At the DFT-PBEsol level, CaSb2RuO6 (space group R3) (-1.5% uniaxial strain along [0001]) shows a net spin moment of 0.20 μB/atom.
According to DFT-PBEsol, cubic LiTaOsSn (space group F4̄3m, no. 216) has an E_f of -0.29 eV per atom.
According to HSE06+D3, orthorhombic C₂H₃P (space group Cmc2₁, no. 36) has a calculated min. direct gap of 4.676 eV.
At the r2SCAN+D3(BJ) level, monoclinic C₆H₄ClNO (space group P2₁, no. 4) shows a calculated min. direct gap of 0.746 eV.
At the DFT (r2SCAN) level, Heusler UNi₂In (+3.6% biaxial strain in (001), no Poisson relaxation) shows a lowest optical phonon frequency at Γ (imaginary shown as negative) of -78.08 cm-1.
At the DFT (LDA) level, rhombohedral GaAl₄PAs₄ (space group R3m, no. 160) (same cell size and shape as InAl₄PAs₄) shows a calculated energy gap of 1.19 eV.
At the HSE06+D3 level, orthorhombic CO₂ (space group Pnma, no. 62) (under 1.5 GPa) shows a conduction-band effective mass of 0.76 m_e.
According to r2SCAN+D3(BJ), YRu2Cd3 (space group P6/mmm) has a near-Fermi-level density of states (DOS, window half-width ≈ 0.2 eV) of 0.946 states/eV per atom.
At the DFT (r2SCAN) level, rhombohedral FeNiF₆ (space group R3̄, no. 148) (under 2 GPa) shows a mean atomic volume of 11.0 Å³ per atom.
At the hybrid DFT (HSE06) level, tetragonal TaPt₂Al₅ (space group I4/mmm, no. 139) (remark: without LO-TO splitting) shows a top zone-centre optical mode of 360 cm-1.
At the DFT-PBEsol level, Rh4Co2In2BC (space group I4/mmm) shows a S-wave velocity of the polycrystalline material of 3.096 km s⁻¹ and a Debye temperature from elastic constants of 441.4 K.
At the DFT-PBEsol level, Zr6FeBi2 (space group P-62m) shows an elastic stiffness c33 of 179.7 GPa, an elastic stiffness c44 of 71.15 GPa, a Poisson's ratio (Voigt–Reuss–Hill average) of 0.280, a longitudinal acoustic velocity (polycrystalline average) of 4.679 km s⁻¹, a S-wave velocity of the polycrystalline material of 2.587 km s⁻¹ and a Debye temperature from elastic constants of 309.2 K.